DFT results

PET-OMat-S (machine-learned potential) run on AgS3 (space group Im-3m) finished: lowest optical phonon at the zone centre (negative if imaginary) = 51.71 cm⁻¹
DFT-PBEsol run on W2MoSi6 (space group C222, #21), -1.5% uniaxial deformation along [001] (remark: without LO-TO splitting) finished: highest zone-center phonon frequency = 440 cm⁻¹
TPSS run on K2TlIn (space group F-43m) finished: density of states within about 0.2 eV of the Fermi level = 0.251 states/eV per atom, mean Fermi velocity = 5.620 10⁵ m/s
DFT (LDA) run on Ti5Al2C3 MAX phase, ε_biax = +3% in the (0001) plane finished: volume = 13.2 Å³ per atom
DFT-PBEsol run on Mo3Se2S4, sheet finished: ionization potential = 5.74 eV
DFT-PBEsol run on Ba2ZnWO6 (space group Fm-3m), +1.2% uniaxial strain along [110] finished: lowest optical phonon at the zone centre (negative if imaginary) = 92.20 cm⁻¹, mean electronic relative permittivity = 4.991, long-wavelength refractive index (mean over directions) = 2.234
HSE06@PBE run on Pb3SeO6 (space group Cmcm, #63) finished: computed smallest direct gap = 3.237 eV
DFT-PBE run on Li2VNbO6 (space group R-3, #148) finished: hole mass (harmonic mean over directions) = 2.016 m_e
SevenNet-l3i5 (machine-learned potential) run on Nd2BiO2 (space group I4/mmm, #139), ε_biax = -1% in the (001) plane finished: volume = 22.6 Å³ per atom
revTPSS run on NbAsP (space group Cm), at 12 GPa finished: computed band gap = 0.00 eV
WC run on PtNiGeSi (space group P4mm, #99), ε_biax = +4.5% in the (010) plane finished: density of states within about 0.2 eV of the Fermi level = 0.312 states/eV per atom
rSCAN run on SnGe2Sb2S6 (space group R3m, #160) (remark: doubtful: it includes the strain energy of another functional's geometry) finished: formation energy = -0.21 eV per atom
DFT-r2SCAN run on AuCu5Sn6 (space group P-3m1, #164), at a pressure of 8 GPa finished: lattice constant a = 4.075 Å, lattice constant c = 14.96 Å, density = 9.466 g/cm³, mean distance to the nearest neighbour = 2.551 Å, shortest distance from Sn to its first shell of neighbours = 2.631 Å, longest distance from Sn to its first shell of neighbours = 2.763 Å
MACE-MPA-0 (machine-learned potential) run on Sr3Cr2O5Br2 (space group I4/mmm) (remark: without LO-TO splitting) finished: highest zone-center phonon frequency = 725 cm⁻¹
DFT-PBEsol run on Mn2CoNi (space group Pmmm), +2% biaxial strain in the (001) plane, other dimensions held finished: density of states within about 0.4 eV of the Fermi level = 1.304 states/eV per atom, largest spin moment on one atom = 2.237 μB, energy relative to the unstrained cell = 13.33 meV/atom, mean in-plane stress, positive in tension = 9.641 GPa
PET-OMat-S (machine-learned potential) run on Hf6C5 (space group C2/m, #12) finished: bulk modulus = 204 GPa
DFT-PBEsol run on Ta2CSi (space group R-3m, #166) finished: density of states within about 0.2 eV of the Fermi level = 0.644 states/eV per atom, mean Fermi velocity = 5.252 10⁵ m/s
DFT-PBEsol run on In2Al2S5O (space group C2, #5), -2% uniaxial deformation along [100] finished: lattice constant a = 10.52 Å, lattice constant b = 6.157 Å, lattice constant c = 6.396 Å, density = 4.333 g/cm³, mean distance to the nearest neighbour = 2.245 Å, shortest distance from Al to its first shell of neighbours = 2.051 Å
vdW-DF run on ZnSnO2 (space group P4mm, #99) finished: volume = 19.2 Å³ per atom
DFT-r2SCAN run on L10 CoNi (space group P4/mmm, #123), at a pressure of 10 GPa finished: volume = 10.2 Å³ per atom
DFT (LDA) run on Sn4Te3Se, isolated sheet finished: ionization potential = 4.58 eV
DFT-PBEsol run on gold (Au) (space group Im-3m, #229) finished: density of states within about 0.2 eV of the Fermi level = 0.284 states/eV per atom, mean Fermi velocity = 13.89 10⁵ m/s, elastic constant C11 = 172.9 GPa, elastic constant C12 = 183.7 GPa, elastic constant C44 = 78.68 GPa
DFT-PBEsol run on BaCaVO4 (space group I4mm, #107) finished: density = 5.265 g/cm³, mean distance to the nearest neighbour = 2.099 Å, lattice constant a = 3.811 Å, lattice constant c = 12.70 Å, mean distance from the Ba site to its 9 nearest neighbours = 2.700 Å
SevenNet-0 (machine-learned potential) run on lanthanum scandium oxide (LaScO3) (space group P3m1, #156) finished: lowest optical phonon at the zone centre (negative if imaginary) = 117.9 cm⁻¹